Q: What does r²SCAN give for Zr5Sn3Si [P63/mcm]?
A: The volume is 21.3 Å³ per atom.